Simulation summary

Task: estimate the rev-vdW-DF2 result for atomic C adsorbed on Ru(0001) precovered with 3.9 O per nm² (1.02 nm² cell).
Answer: adsorbate net charge from Bader charge analysis -0.63 e, work function change upon adsorption, ΔΦ 0.23 eV and highest adsorbate normal-mode frequency (harmonic approximation) 583 1/cm